Simulation summary

At the MACE-MPA-0 (machine-learned potential) level, Rb2V2BrCl5 (space group Amm2) (remark: not the ground state) shows a formation energy from the elements of -1.58 eV/atom.